[LAK on r2SCAN geometries] am-InGaZnO4, O atom (bonded to 1 In and 2 Ga; 2.62 Å from the defect) at an O vacancy holding one H (charge +1; as H on metal; the missing O was bonded to 1 In, 1 Ga and 2 Zn; nearest metals Ga at 1.9 Å, In at 2.3 Å, Zn at 2.6 Å, Zn at 3.1 Å and In at 3.6 Å) (remark: such values missed their lab check; a learned potential made the glass; includes a lasting rearrangement of the glass): quadrupole coupling C_Q of ¹⁷O = 4.45 MHz